Calculated properties

Calculations on theta-Al2O3 (C2/m) (+1.5% uniaxial strain along [010]) with GGA-PBE yield a mean electron effective mass of 0.36 m_e.
With mBJ, we obtain for SnGe₃Si₂N₈ (#5) a mean electron effective mass of 0.32 m_e.
Calculations on ordered Ga₁.₅Al₀.₅O₃ (#8) (-1.5% axial strain in the [001] direction) with GGA-PBE yield a mean electron effective mass of 0.27 m_e.
With GGA-PBEsol, we obtain for Ti₂ZrPb₃O₉ (#6) (-1% axial strain in the [010] direction) (remark: doubtful) a mean electron effective mass of 1.02 m_e.